When KAuSe₂O₈ (P1̄) is calculated with DFT (PBEsol), the average volume per atom is 18.5 Å^3/atom.